Computed values

Formula; Symmetry; Theory; Result
Zn3Cr4(PO4)6; #2; r²SCAN+U; volume per atom 10.8 Å^3/atom
YZrAg6; #25; DFT-r2SCAN; "unscreened plasma energy of the conduction electrons 3.72 eV; smallest principal Drude plasma energy ħω_p 3.11 eV; lowest plasmon excitation energy 10.27 eV; localized surface plasmon resonance quality factor −ε1/ε2 at 633 nm 0.09; percentage of solar radiation absorbed by an opaque slab 42 %; VLT (10 nm film) 33 %"
Sn2Bi2Po5; #164; r²SCAN+rVV10; computed band gap 0.00 eV
RuSbO4; #109; DFT-r2SCAN; "Neel temperature 20 K; mean-field ordering temperature 41 K; Curie-Weiss temperature θCW -58 K; energy span of the magnon dispersion 23 meV; maximum magnon velocity 7.3 km s⁻¹"
Li4Y3SbSe8; #166; DFT-r2SCAN; "NN Li–Se separation 2.84 Å; NN Sb–Se separation 2.86 Å; NN Y–Se separation 2.86 Å"
Cs3Ag(PO4)2; #12; DFT-r2SCAN; "cesium 5p occupation number per atom 6.0; centre of gravity of the occupied Cs 5p states with respect to the top of the valence band -6.34 eV; silver 4d occupation number per atom 9.1; centre of gravity of the occupied Ag 4d states with respect to the top of the valence band -3.87 eV; phosphorus 3p occupation number per atom 1.1; centre of gravity of the occupied P 3p states with respect to the top of the valence band -4.43 eV"
Co3(SeO3)3·H2O; #2; r²SCAN+U; energy separation to the next valence band of the same spin 0.00 eV
LaPdPt2Al2; #164; DFT-r2SCAN; "lanthanum 5d occupation number per atom 2.0; barycentre of the filled part of the La 5d band referenced to the Fermi energy -2.48 eV; lanthanum 4f occupation number per atom 0.2; barycentre of the filled part of the La 4f band referenced to the Fermi energy -1.95 eV; palladium 4d occupation number per atom 9.3; barycentre of the filled part of the Pd 4d band referenced to the Fermi energy -3.42 eV"
Ba2Mg12Si7; P-3; DFT-r2SCAN; "NN Mg–Si separation 2.66 Å; NN Ba–Si separation 3.46 Å"
LiPF6; #148; DFT-r2SCAN; "hole eff. mass (ab plane) 27 m0; c-axis hole effective mass 28 m0"
MnSi(BO3)2; R-3; r²SCAN+U; "hole eff. mass (ab plane) 4.3 m0; c-axis hole effective mass 10 m0"
C4H7GaO8; #72; r²SCAN+rVV10; "average net Bader charge per Ga atom 2.06 e; average net Bader charge per H atom 0.49 e; average net Bader charge per C atom 1.13 e; average net Bader charge per O atom -1.25 e"
Sc11Co4Al9; #65; DFT-r2SCAN; "scandium 3d occupation number per atom 1.9; barycentre of the filled part of the Sc 3d band referenced to the Fermi energy -1.68 eV; cobalt 3d occupation number per atom 7.9; barycentre of the filled part of the Co 3d band referenced to the Fermi energy -1.70 eV; aluminum 3p occupation number per atom 2.5; barycentre of the filled part of the Al 3p band referenced to the Fermi energy -2.40 eV"
C22H22N6O4; #2; r²SCAN+rVV10; "NN H–O separation 1.04 Å; NN C–H separation 1.08 Å; NN C–O separation 1.22 Å; NN C–N separation 1.33 Å; shortest C–C bond length 1.37 Å"
Hf6Rh5Pd; #71; DFT-r2SCAN; volume per atom 17.4 Å^3/atom
Ni3Zn2B; #12; DFT-r2SCAN; "spectral reflectance R(λ) at 450 nm 46 %; spectral reflectance R(λ) at 550 nm 51 %; spectral reflectance R(λ) at 633 nm 58 %; spectral reflectance R(λ) at 650 nm 58 %"